Computed values

Within MACE-MPA-0 (machine-learned potential), ordered Sn₀.₁Ge₀.₉ in Imm2 (under biaxial strain of -3% in the (100) plane) is found to have a cell volume per atom of 23.5 Å³ per atom.